[DFT-r2SCAN] amorphous-phase InGaZnO4, In atom (bonded to 5 O; to 6 O without the defect; 2.54 Å from the defect) at an O vacancy (charge +2; the missing O was bonded to 3 In and 1 Ga; nearest metals In at 2.1 Å, Ga at 2.3 Å, In at 2.5 Å, In at 3.0 Å and Ga at 3.3 Å) (remark: not checked against measurements; a learned potential made the glass; includes a lasting rearrangement of the glass; without the cell's charged background, about 0.2 eV higher per unit of positive charge; with the core hole its sign may differ): initial-state In 1s binding energy relative to the average for indium in the defect-free film = 0.23 eV, In 1s binding energy shift without final-state effects, relative to the same atom in the absence of the defect = 0.50 eV